compound  space group  case  method  calculated E_gap [eV]  measured
C4H8N3O4As  #1  under an applied pressure of 1 GPa  DSH  6.35  -
ZnCd5Se5Te  #143  -  PBEsol  0.47  -
C16H28CuN2O2  C2/c  -2.25% biaxial strain in the (100) plane, other dimensions held  HSE06+D3  2.84  -
CuSnSb2  I-42d  at 4.5 GPa  LAK  0.00  -
Hf5Al4  P63/mcm  -  r2SCAN+D3(BJ)-ATM  0.00  -
CuAg2NbS3Te  Cm  Cm order with 50% unlike pairs  GW (G0W0 from r2SCAN)  2.48  -
P2S3  #14  -  PBE0  3.90  -
Mn3AsCl2Br  Pm  -1.5% biaxial strain in the (010) plane  r2SCAN  0.00  -
PbS  #186  biaxially strained by +1% in the (0001) plane  r2SCAN0  1.57  unstrained PbS (Fm-3m): band gap 0.4 eV (bulk)
TaZrSTe3  #156  biaxially strained by +1.5% in the (0001) plane  HSE06+D3(BJ)  0.00  -
ScCuMg2S4  #38  -  HSE06  1.58  -
AsOF  #14  -  DD-r2SCANH  6.57  -
Ru7Rh  #225  -  r2SCAN-L  0.00  -
Pb2IrCa  #63  biaxially strained by -1% in the (001) plane  HSE06  0.00  -
Sn2Pd2Nd  #139  -  PBEsol  0.00  -
CdO  #221  -  HSEsol  0.00  CdO (Fm-3m): optical gap 2.1 eV (mostly optical gaps, may exceed electronic gap)
CoNiCu  P3m1  -  optB88-vdW  0.00  -
NiHf3N  #63  -  PBEsol  0.00  -
RuYCa2O6  #12  at the lattice parameters of Ca2ScRuO6  PBEsol  0.00  -
Bi2S3  #56  -  HSE06  2.36  Bi2S3 (Pnma): band gap 1.3 eV (298 K)
Pb7SnS6Se2  P2/m  +3% biaxial strain in the (100) plane  HSE06  0.48  -
CaAg  Pm-3m  -  HSE12s+SOC  0.00  -
Al2MgGeO6  #164  biaxially strained by -2.4% in the (0001) plane  GW (G0W0 from HSE06)  4.00  -
Zn4Sn4Se7Te  #156  -  PBEsol  0.00  -